First-principles data

## 2×1-reconstructed Si(100) slab with both atoms of every dimer singly F-terminated, C atom (in C2H6N; bonded to 3 H and N; one of 2 alike) of reacted Ta(NMe2)5 (split into C8H24FN4Ta (with F from the slab, with no bond to the surface) and C2H6N (on Si)), at a coverage of 0.85/nm²
HSE06 ΔSCF on r2SCAN+rVV10 geometries results
remark: not checked against measurements; other products may be lower
core-level C 1s binding-energy shift (relative to C bonded to 3 H and N in gaseous Ta(NMe2)5): 0.52 eV

## SiO₂(101) (α-cristobalite, single SiOH: 4.9 nm⁻²), C atom (in C4H10AlO3; bonded to 2 H, O and C) of the adsorbed product of the step O-AlEt2* + O3 → O-AlEt(CH2CH2-OOOH)* (earlier: AlEt3 monomer binds at O-H and loses Et as C2H6), at a coverage of 0.61/nm²
HSE06 ΔSCF on r2SCAN+rVV10 geometries results
remark: not checked against measurements; the product may have lower forms
core-level C 1s binding-energy shift (relative to C bonded to 3 H and C in gaseous AlEt3): 1.32 eV

## aminated (001) surface of monoclinic HfO₂ with 3.8 bridging NH₂ and 3.8 bridging OH groups per nm², C atom (in C5H7O2; bonded to 3 H and C; one of 2 alike) of reacted acetylacetone (enol) (split into C5H7O2 (on Hf) and H (on N)), at a coverage of 0.95/nm²
PBEsol ΔSCF on r2SCAN+rVV10 geometries results
remark: not checked against measurements; the surface is metastable, as it has a lower form; other products may be lower
core-level C 1s binding-energy shift (relative to C bonded to 3 H and C in gaseous Hacac, a mean over 2 such atoms): -1.11 eV

## hydroxylated α-Al₂O₃(0001) (15.3 bridging OH/nm²), C atom (in a molecule with no bond to the surface; bonded to H, C and N; one of 2 alike) of intact adsorbed 1,3-dimethylimidazol-2-ylidene, at a coverage of 0.73/nm²
r2SCAN ΔSCF on r2SCAN+rVV10 geometries results
remark: not checked against measurements
core-level C 1s binding-energy shift (relative to C bonded to H, C and N in gaseous IMe): -0.24 eV
initial-state part of the C 1s shift (relative to C bonded to H, C and N in gaseous IMe): 0.47 eV
final-state (screening) part of the C 1s shift (relative to C bonded to H, C and N in gaseous IMe): -0.71 eV

## β-Si3N4(0001) with 6.0 NH2 and 6.0 NH per nm², C atom (in a molecule with no bond to the surface; bonded to 3 H and N; one of 4 alike) of intact adsorbed W(NtBu)2(NMe2)2, coverage 0.67 per nm²
HSE06 ΔSCF on r2SCAN+rVV10 geometries results
remark: not checked against measurements
core-level C 1s binding-energy shift (relative to C bonded to 3 H and N in gaseous W(NtBu)2(NMe2)2): -0.91 eV